DFT results

Formula; Symmetry; Functional; Result
Ir2Nb3V3; R32; r2SCAN meta-GGA; "average Nb Bader charge 0.74 e; average V Bader charge 0.81 e; average Ir Bader charge -2.33 e"
GaTeZr; P4/nmm; r2SCAN meta-GGA; "average Ga Bader charge -0.53 e; average Zr Bader charge 1.48 e; average Te Bader charge -0.95 e"
RhSr4; Cmce; r2SCAN+rVV10; "average Sr Bader charge 0.70 e; average Rh Bader charge -2.81 e"
Sc3Sn2Y2; C2/m; r2SCAN meta-GGA; "average Y Bader charge 1.33 e; average Sc Bader charge 0.79 e; average Sn Bader charge -2.51 e"
Fe2H9Rb3; P63/mmc; r2SCAN meta-GGA; "average Rb Bader charge 0.82 e; average Fe Bader charge 0.71 e; average H Bader charge -0.43 e"
Mo2Nb3Ta2; C2/m; r2SCAN meta-GGA; "average Ta Bader charge 0.16 e; average Nb Bader charge 0.28 e; average Mo Bader charge -0.58 e"
AuRh4Sc5; P4/mmm; r2SCAN meta-GGA; "average Sc Bader charge 1.59 e; average Rh Bader charge -1.62 e; average Au Bader charge -1.44 e"
O7Sr3TaTi; Imm2; r2SCAN+U; "average Sr Bader charge 1.60 e; average Ti Bader charge 2.17 e; average Ta Bader charge 2.84 e; average O Bader charge -1.40 e"
Ni2Pt3Rh; P4/mmm; r2SCAN meta-GGA; "average Ni Bader charge 0.44 e; average Rh Bader charge 0.20 e; average Pt Bader charge -0.36 e"
RuTc3; P63/mmc; r2SCAN meta-GGA; "average Tc Bader charge 0.12 e; average Ru Bader charge -0.36 e"
Ba3H2As4O14; C2/c; r2SCAN meta-GGA; "average Ba Bader charge 1.70 e; average H Bader charge 0.65 e; average As Bader charge 2.78 e; average O Bader charge -1.25 e"
CoGa2IrO8; Cmmm; r2SCAN+U; "average Co Bader charge 1.72 e; average Ga Bader charge 2.04 e; average Ir Bader charge 2.26 e; average O Bader charge -1.01 e"